PBE0-D3(BJ) on r2SCAN+rVV10 geometries gives the reaction Si-O + CH3OH → Si-OCH3 + H-O of one molecule with one Si-O bond in Si$_{22}$C$_{22}$O$_{33}$H$_{66}$ model of organosilicate glass (SiCOH) with a methyl-to-silicon ratio of 1 (a single 1.63 Å bond, picked for its low TS energy, between the attacked Si (bound to 3 O, 1 C) and the leaving O (bound to 2 Si, bond angle 132°)) (remark: the glass is a bond-switching model; the highest of 2 saddles) a calculated gap of the cell at Γ (at the transition state) of 7.33 eV.
HSE06 on r2SCAN geometries predicts that an O atom (bonded to 1 In, 1 Ga and 1 Zn; 3.63 Å from the defect) at an O vacancy holding one H (charge +1; as H on metal; the missing O was bonded to 1 In, 1 Ga and 2 Zn; nearest metals Zn at 1.9 Å, Zn at 1.9 Å, In at 2.2 Å, Ga at 2.5 Å and Ga at 3.6 Å) in amorphous indium gallium zinc oxide with an atomic ratio of In:Ga:Zn = 1:4:1 (remark: such values missed their lab check; a learned potential made the glass) has a quadrupole coupling C_Q of ¹⁷O of 5.74 MHz.
r2SCAN predicts that an In atom (neighbours O at 2.04, 2.11 and 2.11 Å; nearest metal Zn at 2.97 Å; 1.75 Å from the defect) with the most spin in its sphere at an O vacancy holding one H (charge 0; as H on metal; the missing O was bonded to 2 In and 2 Zn; nearest metals In at 1.7 Å, In at 2.1 Å, Zn at 2.5 Å, Zn at 2.7 Å and Zn at 2.9 Å) in amorphous indium gallium zinc oxide with an atomic ratio of In:Ga:Zn = 5:1:6 (remark: not checked against measurements; a learned potential made the glass; it may ionize in a larger cell; this method's Ga and In couplings were 30 to 70% too small in two measured radicals; the isotropic part lacks core polarization; this form is never the stable one in HSE06) has an isotropic ¹¹⁵In hyperfine coupling of 4309 MHz, a principal ¹¹⁵In hyperfine value (smallest in size) of 4213 MHz, a principal ¹¹⁵In hyperfine value (middle in size) of 4214 MHz and a principal ¹¹⁵In hyperfine value (largest in size) of 4499 MHz.
ωB97M-V//r2SCAN+rVV10 predicts that the ligand transfer F* + SiBr4 → Br* + SiFBr3, which hands Br to a top Al atom (originally bonded to 6 F) on α-AlF$_3$(01$\bar{1}$2) at the hexacoordinated surface site (surface unit cell of 1.92 nm²) (remark: r2SCAN+rVV10 missed its lab check on barriers; the saddle may be that of another motion) has an activation barrier (from an intermediate) of 0.33 eV, a transition-state energy (relative to the separated reactants) of -0.46 eV and a reverse barrier (from the adsorbed products) of 0.38 eV.
rev-vdW-DF2 gives the band of the O-H stretch of weakly hydrogen-bonded OH bonded to Ga (one mode per cell) at the reacting site before the step O-SiH2(NHtBu)* + H2O → O-SiH2(OH)* + tBuNH2 (earlier: SiH2(NHtBu)2 binds at O-H and loses NHtBu as tBuNH2) on amorphous InGaZnO$_4$ with 6.9 OH/nm² (1.2 nm² supercell) (remark: not checked against measurements; one small patch, and a learned potential made the glass) an infrared intensity (per cell, field normal to the surface) of 17 km/mol.
HSE06 on r2SCAN geometries gives an In atom (bonded to 5 O; 3.33 Å from the defect) at an O vacancy holding two H (charge +2; as one H on metal and a hydroxyl; the missing O was bonded to 3 In; nearest metals In at 1.9 Å, In at 2.2 Å, In at 2.7 Å, In at 3.1 Å and In at 3.3 Å) in a-In-Zn-O (cation ratio In:Zn = 5:1) (remark: such values missed their lab check, which had only other elements; a learned potential made the glass) a quadrupole coupling C_Q of ¹¹⁵In of -151 MHz.
HSE06 ΔSCF on r2SCAN geometries predicts that an O atom (neighbours Ga at 1.84 Å (which has 4 O), Ga at 2.08 Å (6 O), In at 2.13 Å (4 O), In at 2.39 Å (6 O)) in amorphous In-Ga-Zn oxide (In:Ga:Zn = 3:2:1) (defect-free, quenched sample 5) (remark: not checked against measurements; a learned potential made the glass) has a core-level O 1s binding-energy shift (relative to its element's mean in the defect-free film) of 0.60 eV.
rev-vdW-DF2 predicts that solid Cr(C9H10O)(CO)3 (C9H10O has SMILES CC1COc2ccccc21) (crystalline molecular solid, C2/c symmetry, primitive-cell Z = 8) (remark: this method missed its lab check on differences between like compounds; this functional's sublimation energies depend on the pseudopotentials) has a static sublimation energy (no vibrations) of 112.6 kJ/mol, a sublimation enthalpy at 298 K (estimated as the static energy minus 2RT) of 107.6 kJ/mol, an energy to separate the crystal into unrelaxed molecules of 115.5 kJ/mol and an energy change of a free molecule on relaxing from its shape in the crystal of -2.9 kJ/mol.
BEEF-vdW on rev-vdW-DF2 geometries gives an ordered monolayer of the thiol C8H18S (R-SH → RS* + H*, R = octyl, H* on a surface anion) on clean β-Ga$_2$O$_3$ (010) surface (remark: not checked against measurements; the uncoated surface has a lower, rebuilt form; a small difference, which magnifies errors) a reaction energy per added molecule (on going from 1.46 to 2.91 per nm², negative if favourable) of -1.9 eV and a reaction energy per added molecule (on going from 2.91 to 4.37 per nm², negative if favourable) of -0.9 eV.
r2SCAN predicts that O on P's site at the P core of the Lomer edge dislocation in cubic gallium phosphide (GaP) [No. 216] (Burgers vector 1/2⟨110⟩, line along ⟨110⟩, glide plane (001), core structure: 5/7 ring, one defect per 15.4 Å of line) (remark: the crystal between the cell's cores is strongly sheared) has a distance from O to its nearest atom (at the core, charge -1) of 1.93 Å, a Löwdin charge of O (at the core, charge -1) of -0.68 e, a distance of its best site from the core's centre (charge -1) of 2.3 Å and an excess Voronoi volume of its best site in the clean core (charge -1) of 0.9 %.
optB88-vdW//rev-vdW-DF2 predicts that CHOH* → COH* + H* on Al/Ru-terminated RuAl(110) (remark: the same calculation in rev-vdW-DF2 missed its lab check; the saddle is mainly another motion than the bond's breaking) has an activation barrier from the adsorbed reactant of 0.37 eV.
r2SCAN gives the 11 O atoms (those within 4 Å of the defect) at an O vacancy (charge 0; the missing O was bonded to 1 In and 2 Zn; nearest metals Zn at 1.6 Å, Zn at 1.7 Å, In at 1.8 Å, Zn at 2.8 Å and In at 3.0 Å) in amorphous In-Ga-Zn oxide (In:Ga:Zn = 1:1:4) (remark: not checked against measurements; a learned potential made the glass) a mean initial-state O 1s binding-energy shift (relative to the same atoms without the defect) of -0.27 eV.